Computed values

[transition-state theory on r²SCAN+rVV10] bare TiN(100) slab, reaction [C4H9O3P]H* + Ru(EtCp)2 → [C4H9O3P]Ru(EtCp)* + EtCpH (Ru(EtCp)2 = bis(ethylcyclopentadienyl)ruthenium) at a full inhibitor layer of butylphosphonic acid (bound by BuPO3H2 → PC4H10O3* + ½ H2; 5.6 per nm²), 1.78 nm² cell, gas at 10 Pa (remark: not checked against measurements; from a constrained structure, not a true saddle; its electronic state is in doubt; with estimated vibrations): Arrhenius activation energy of the surface reaction starting from the adsorbed state at 250 °C = 9.11 eV, lg(A/s⁻¹) for the forward reaction of the adsorbed reactant, T = 250 °C = 13.5, log10 of the rate constant from the adsorbed state in s⁻¹ at 250 °C = -74.2